DFT results

formula & method & d$_{min}$(N–Ni), adsorbate N to surface Ni [angstrom] & d(N–N) in the adsorbate [angstrom] \\
\hline
N2 adsorbed on Ni(111) & rev-vdW-DF2 & 1.80 & 1.12 \\